Calculated properties

| compound | symmetry | system | method | result |
|---|---|---|---|---|
| SnSi5C6 | P-4m2 | Ga substituting for Sn, 1 in 4 | PET-OMAD-S (machine-learned potential) | substitution energy -0.80 eV |
| beta-Li3PO4 | - | bromine substitutional on oxygen (site 3 of 3), site fraction 1/16 | AM05 | total spin moment ms of the cell 1 μ_B; maximum local spin moment 0.449 μ_B |